DFT results

* Sn2VS5Se (space group #156), under uniaxial strain of -0.8% in the [1-100] direction: rev-vdW-DF2 unit-cell parameter a 3.565 Å, unit cell dimension c 17.59 Å, ρ 4.502 g/cm3, nearest-neighbor distance averaged over all atoms 2.523 Å, minimum first-shell coordination distance d_min of Sn 2.558 Å, largest Sn–ligand distance in the first coordination shell 2.569 Å